Calculated properties

## BaAg2SnSeS2Te (space group P1, triclinic)
DFT-HSE06 results
remark: doubtful: it includes the strain energy of another functional's geometry
mixing enthalpy with respect to P1 BaAg2SnSe3Te and P1 BaAg2SnS3Te: 2.210 meV per atom